{"compound": "a single W adatom on Mo(110) under 3% of biaxial tension", "method": "transition-state theory on RPBE with r2SCAN+rVV10's prefactor", "remark": "not checked against measurements", "rate per path of hopping in the easiest direction (25 °C) [s⁻¹]": 2.2, "rate per path of hopping in the easiest direction (100 °C) [s⁻¹]": 520, "rate per path of hopping in the easiest direction (250 °C) [s⁻¹]": 270000, "rate per path of hopping in the easiest direction (400 °C) [s⁻¹]": 8.4e+06}
{"compound": "amorphous InGaZnO4 surface with an OH density of 6.9 nm⁻²", "system": "etch step *In + *OH + HF(g) + HF(g) → *In-F + HF(g) + H2O(g) (HF turning OH into H2O, with a second HF as the proton's relay, with its F going to In), 1.16 nm² surface cell", "method": "r2SCAN+rVV10", "remark": "one patch of a glass that a learned potential made; the surface is metastable, as it has a lower form", "zero-point correction to the co-adsorption energy of both molecules before reaction [eV]": 0.18, "zero-point correction to the reaction energy (from the separated reactants to the separated products) [eV]": 0.00}
{"compound": "amorphous SiO2 surface with an OH density of 4.1 nm⁻²", "system": "reaction Ru(PhEt)(Et-chd) → Ru(PhEt)* + Et-chd (Ru(PhEt)(Et-chd) = (1-ethyl-1,4-cyclohexadiene)(ethylbenzene)ruthenium) at a full inhibitor layer of acetic acid (bound by AcOH + OH* → C2H3O2* + H2O; 3.4 per nm²), less one molecule per cell,, 1.45 nm² supercell", "method": "rev-vdW-DF2//r2SCAN+rVV10", "remark": "not checked against measurements; from a constrained structure, not a true saddle; one patch of a glass that a learned potential made; the constraint may raise the top; the slab has a lower form; the true top may be higher", "transition-state energy (relative to the separated reactants) [eV]": 1.99, "shift of the transition-state energy by the inhibitor (inhibited less uninhibited surface, each at its best site) [eV]": 1.58}
{"compound": "gaseous BiH", "system": "name: bismuth monohydride", "method": "binary-encounter-Bethe (BEB) theory on Hartree-Fock orbitals with an ωB97M-V threshold", "remark": "not checked against measurements", "electron-impact ionization rate coefficient (Maxwellian electrons, kT = 2 eV) [m³/s]": 8.9e-16, "electron-impact ionization rate coefficient (Maxwellian electrons, kT = 3 eV) [m³/s]": 4.7e-15, "electron-impact ionization rate coefficient (Maxwellian electrons, kT = 5 eV) [m³/s]": 2e-14, "electron-impact ionization rate coefficient (Maxwellian electrons, kT = 10 eV) [m³/s]": 6.9e-14}
{"compound": "amorphous In-Zn oxide (In:Zn = 1:1)", "system": "hydroxyl's O at an O vacancy holding two H (charge +2)", "method": "LAK ΔSCF on r2SCAN geometries", "remark": "a learned potential made the glass; without the cell's charged background, about 0.2 eV higher per unit of positive charge; some sites aren't minima in HSE06", "core-level O 1s binding-energy shift (relative to its element's mean in the defect-free film, mean over 4 sites) [eV]": 1.64, "core-level O 1s binding-energy shift (relative to its element's mean in the defect-free film, lowest of 4 sites) [eV]": 1.47, "core-level O 1s binding-energy shift (relative to its element's mean in the defect-free film, highest of 4 sites) [eV]": 2.03}
{"compound": "gaseous Ge(NH2)⁺", "system": "singlet, cation of: amidogermanium", "method": "ωB97X-D3(BJ)", "Ge-N distance [Å]": 1.757}
{"compound": "chlorinated monoclinic HfO2(-111), with 9.2 Cl per nm²", "system": "reaction Hf(HCOO)* + Cl* + HCOOH(g) → Hf(HCOO)2* + HCl(g) at a top Hf atom (originally bonded to 4 O and 3 Cl), 1.31 nm² cell", "method": "ωB97M-V//r2SCAN+rVV10", "remark": "not checked against measurements; a state may be metastable; includes the strain of a crowded layer; may include a rearrangement of the surface", "reaction energy of the ligand's uptake [eV]": -1.01}
{"compound": "gaseous SnF4(PH3)⁺", "system": "doublet, in loosely held pieces, cation of: tetrafluoro(phosphine)tin", "method": "ωB97X-D3(BJ)", "zero-point energy [eV]": 0.934}